Simulation summary

## SiGe₃ [P6̄m2], neutral missing germanium atom (V_Ge) (site 2 of 3), 32-atom cell, Si-rich growth conditions
optB88-vdW results
remark: doubtful: it includes the strain energy of another functional's geometry
formation energy: 1.55 eV

## MgCdZn4O6 [Cm], neutral Zn vacancy (site 1 of 4), 36-atom cell, from the pure elements
PW91 results
remark: doubtful: it includes the strain energy of another functional's geometry
formation energy: 5.73 eV

## Al₃TiO₆ [R3], neutral missing titanium atom (V_Ti), 40-atom supercell, elemental reference states
r2SCAN+D3(BJ) results
remark: doubtful: it includes the strain energy of another functional's geometry
formation energy: 1.71 eV

## SiGeC2 [P-4m2], neutral C vacancy (next to 4 Si), 32-atom cell, from the pure elements
r2SCAN+D3(BJ) results
remark: doubtful: it includes the strain energy of another functional's geometry
formation energy: 4.92 eV

## HfZr3N4 [Imm2], neutral Zr vacancy (site 1 of 2), 32-atom cell, from the pure elements
GGA-PBEsol results
formation energy: 4.64 eV

## ScYO3 [C2/m], neutral Y vacancy, 30-atom cell, from the pure elements
MACE-MPA-0 (machine-learned potential) results
formation energy: 11.83 eV

## cesium chloride [Cmmm], neutral missing chlorine atom (V_Cl), (110) biaxial strain ε = -3%, 32-atom cell, Cl-rich limit
SevenNet-l3i5 (machine-learned potential) results
remark: doubtful: it relaxed to a cell whose proportions differ from the given one's by over 8%
formation energy: 1.99 eV

## W4SeTe7 [Pm], neutral Se-on-Te antisite (site 4 of 7), 24-atom cell, from the pure elements
PET-MAD-S 1.6 (machine-learned potential) results
remark: doubtful: it includes the strain energy of another functional's geometry
formation energy: -0.79 eV

## Al₂Ga₂GeO₈ [Cm], neutral missing aluminum atom (V_Al) (6-fold site), 26-atom supercell, elemental reference states
RPBE results
remark: doubtful: it includes the strain energy of another functional's geometry
formation energy: 11.85 eV

## GeSi₃ [P3m1], neutral silicon-on-germanium antisite defect (Si_Ge) (site 3 of 3), 48-atom cell, Si-rich growth conditions
PET-OMat-S (machine-learned potential) results
formation energy: 0.05 eV

## Ti₃PbO₈ [Cmmm], neutral missing oxygen atom (V_O) (next to 1 O, 1 Pb and 2 Ti), 24-atom supercell, elemental reference states
r²SCAN results
formation energy: 1.39 eV

## Zr₄C₃N [R3̄m], neutral nitrogen-on-carbon antisite defect (N_C) (site 1 of 2), 32-atom supercell, elemental reference states
GGA-PBEsol results
remark: doubtful: it includes the strain energy of another functional's geometry
formation energy: -2.13 eV

## α-germanium(IV) nitride, neutral missing nitrogen atom (V_N) (site 4 of 4), 28-atom cell, N-rich growth conditions
GGA-PBE results
formation energy: 2.49 eV

## cubic rubidium cadmium trifluoride, neutral missing cadmium atom (V_Cd), 40-atom supercell, elemental reference states
r²SCAN results
formation energy: 7.82 eV

## CuAlGe2P4 [I-4], neutral Cu-on-Ge antisite (site 1 of 2), 32-atom cell, from the pure elements
GGA-PBE results
formation energy: 1.27 eV

## indium(III) arsenide, neutral indium interstitial (Inᵢ), 32-atom cell, In-rich growth conditions
GGA-PBE results
formation energy: 2.58 eV

## HfTiO4 [Pmc21], neutral Hf interstitial, 24-atom cell, from the pure elements
GGA-PBEsol results
formation energy: 1.06 eV

## SiGe₅N₈ [Cc], neutral missing nitrogen atom (V_N) (site 2 of 8), 28-atom supercell, elemental reference states
GGA-PBEsol results
formation energy: 3.60 eV

## Cu₂Ni [I4/mmm], neutral nickel-on-copper antisite defect (Ni_Cu), 27-atom cell, Cu-rich growth conditions
SevenNet-l3i5 (machine-learned potential) results
formation energy: 0.16 eV

## Al₄Ga₄P₃As₅ [Pm], neutral aluminum-on-arsenic antisite defect (Al_As) (site 1 of 5), 32-atom supercell, elemental reference states
GGA-PBEsol results
remark: doubtful
formation energy: 3.00 eV

## palladium, neutral interstitial hydrogen atom (Hᵢ), 27-atom supercell, elemental reference states
GGA-PBEsol results
formation energy: -0.29 eV

## SiGe3N4O2 [P1], neutral Si-on-Ge antisite (site 1 of 3), 30-atom cell, from the pure elements
r²SCAN results
remark: doubtful: it includes the strain energy of another functional's geometry
formation energy: -2.96 eV

## Sc₂YN₃ [C2/m], neutral missing nitrogen atom (V_N) (next to 5 Sc and 1 Y), 24-atom supercell, elemental reference states
WC results
remark: doubtful: it includes the strain energy of another functional's geometry
formation energy: 3.94 eV

## In2GaSb3 [P3m1], neutral In vacancy (site 1 of 2), 24-atom cell, from the pure elements
GGA-PBEsol results
formation energy: 2.06 eV

## GaIn₃Te₄ [P3m1], neutral missing indium atom (V_In) (site 1 of 3), 32-atom supercell, elemental reference states
PBE+D3(BJ) results
formation energy: 2.02 eV

## ZrTiS4 [P-3m1], neutral Zr vacancy, under +1% of biaxial strain in the (0001) plane, 24-atom cell, from the pure elements
PBE+D3(BJ) results
formation energy: 9.05 eV

## In₂Zn₃S₆ [P3m1], neutral missing indium atom (V_In) (6-fold site), 33-atom supercell, elemental reference states
LDA results
remark: doubtful: it includes the strain energy of another functional's geometry
formation energy: 5.05 eV

## Janus PtSSe [P3m1], neutral sulfur interstitial (Sᵢ), 27-atom supercell, elemental reference states
PBE+D3(BJ) results
formation energy: 2.62 eV

## Sn₄S₅Se₃ [Cm], neutral missing selenium atom (V_Se) (site 2 of 3), 24-atom supercell, elemental reference states
GGA-PBE results
remark: doubtful: it includes the strain energy of another functional's geometry
formation energy: 1.05 eV

## TiSc₂SiO₇ [Cm], neutral interstitial copper atom (Cuᵢ), 33-atom supercell, elemental reference states
r²SCAN results
remark: doubtful: it includes the strain energy of another functional's geometry
formation energy: 3.36 eV

## In₅NP₂As₂ [Cm], neutral indium-on-arsenic antisite defect (In_As) (site 2 of 2), 30-atom supercell, elemental reference states
r²SCAN results
formation energy: 2.17 eV

## Ga₅P₂As₃ [Cm], neutral gallium-on-phosphorus antisite defect (Ga_P), 30-atom supercell, elemental reference states
r²SCAN results
remark: doubtful
formation energy: 2.46 eV